* YbNaSe2 (R-3m, rhombohedral): mBJ+SOC electron effective mass 0.54 m_e
* Sn4S3Se (Imm2): PBE (remark: doubtful: the gap is so narrow that the bands may be inverted) electron effective mass 0.20 m_e
* CdSn3O4 (Cm, monoclinic): LDA electron effective mass 0.38 m_e
* AlGaN2 (P3m1, trigonal), -1.5% uniaxial strain along [0001]: PBE electron effective mass 0.24 m_e
* Ti2LaKO6 (Pmm2, orthorhombic), on the lattice of KLaHf2O6: mBJ (remark: doubtful) electron effective mass 2.25 m_e
* YScO3 (R3c, rhombohedral): WC (remark: doubtful) electron effective mass 2.03 m_e
* Sc3Ga2AlN6 (Cm), on the lattice of In3Ga2AlN6: PBE electron effective mass 0.29 m_e
* GeSi4C5 (I-4m2): LDA (remark: doubtful) electron effective mass 0.30 m_e